Computed values

formula & system & theory & remark & result \\
\hline
an N dangling bond (backed by two Si and one Ga) with added F near the interface of Si3N4 on the polar faces of Al0.25Ga0.75N & 1.1 Å into the amorphous Si3N4 from interface 1, the metal face, (0001), of Al0.25Ga0.75N against Si3N4 & HSE & one site in one model; the passivant doesn't stay bonded at the defect; the defect moves or rebonds away from this site; this method missed its lab check & isotropic N-14 hyperfine coupling of the atom with the most spin (charge state -1) 32.1 MHz \\
Ga vacancy near the interface between Al$_2$SiO$_5$ and GaN(0001) & GaN side of interface 1, the Ga-face (0001) of GaN facing Al$_2$SiO$_5$, 6.1 Å in, 4 N neighbours & HSE & one site in one model; the defect moves or rebonds away from this site; this method missed its lab check & isotropic N-14 hyperfine coupling of the atom with the most spin (charge state +4) 62.7 MHz \\